Computed values

In2Ga3AlAs6 (space group P1) was studied in PET-OMat-S (machine-learned potential), where its energy difference ΔE with respect to the C222 ordered configuration equals -0.110 meV atom⁻¹. Al3 Ga3 Mn2 (space group P2/m, #10) was studied in DFT-HSE06 (remark: doubtful: it includes the strain energy of another functional's geometry), where its energy difference ΔE with respect to the C222 ordered configuration equals 7.879 meV atom⁻¹. Within MACE-MPA-0 (machine-learned potential), B4 C2 Co1 Ir3 La2 (space group P-4m2, #115) is found to have an energy difference ΔE with respect to the C222 ordered configuration of 3.377 meV atom⁻¹. Al3 Ca2 Ga5 (space group Pm, #6) was studied in HSE12+SOC (remark: doubtful: it includes the strain energy of another functional's geometry), where its energy difference ΔE with respect to the C222 ordered configuration equals 22.77 meV atom⁻¹. Within DFT-PBEsol, Cd1 Hg2 Mg2 Te5 (space group F222, #22) is found to have an energy difference ΔE with respect to the C222 ordered configuration of -2.739 meV atom⁻¹. Au2 Ni3 Pd1 Ta2 (space group Ibam, #72) (Ibam order with 25% unlike pairs) was studied in r²SCAN+rVV10 (remark: doubtful: it includes the strain energy of another functional's geometry), where its energy difference ΔE with respect to the C222 ordered configuration equals -34.27 meV atom⁻¹. Within DFT-HSE06, Co3 Lu2 Ni1 Si4 (space group Ibam, #72) (Ibam order with 25% unlike pairs) (remark: doubtful: it includes the strain energy of another functional's geometry) is found to have an energy difference ΔE with respect to the C222 ordered configuration of -15.38 meV atom⁻¹. Nb2 Si6 Ta1 (space group I2$_{1}$2$_{1}$2$_{1}$, #24) (I212121 order with 33% unlike pairs) was studied in DFT-HSE06 (remark: doubtful: it includes the strain energy of another functional's geometry), where its energy difference ΔE with respect to the C222 ordered configuration equals 0.129 meV atom⁻¹. S1 Te2 Zn3 (space group C222, #21) (P2 order) was studied in DFT-HSE06, where its energy difference ΔE with respect to the C222 ordered configuration equals 0.145 meV atom⁻¹.